Calculated properties

DFT (PBEsol) run on SrMgS2O8 [P-3m1] finished: E_f = -2.18 eV atom⁻¹
r2SCAN meta-GGA run on TaAg3S3Te [R3m, No. 160] finished: E_f = -0.53 eV atom⁻¹